CuFe (No. 123), (110) surface plane, t_film = 3.5 Å by EAM (force field) => surface energy per unit area 1.55 J m⁻²
B1 KF, (001) surface plane, t_film = 21.3 Å by GGA-PBEsol => surface energy per unit area 0.19 J m⁻²
zincblende CuCl (No. 216), (110) surface plane, t_film = 5.6 Å by GGA-PBE => surface energy per unit area 0.01 J m⁻²
AlZn2Mn3 (No. 123), (110) surface plane, t_film = 5.8 Å by AM05 (remark: doubtful: it includes the strain energy of another functional's geometry) => surface energy per unit area 2.26 J m⁻²
rutile HfO2, (001) surface plane, t_film = 8.0 Å by r²SCAN => surface energy per unit area 2.25 J m⁻²
GaTiSb (No. 43), (100) surface plane, t_film = 6.6 Å by PET-OMat-S (machine-learned potential) => surface energy per unit area 1.08 J m⁻²
CrPtSb2 (No. 164), (10-10) surface plane, t_film = 14.3 Å by MACE-MPA-0 (machine-learned potential) => surface energy per unit area 0.68 J m⁻²
InTe (No. 12), (010) surface plane, t_film = 8.8 Å by PET-OMAD-S (machine-learned potential) => surface energy per unit area 0.25 J m⁻²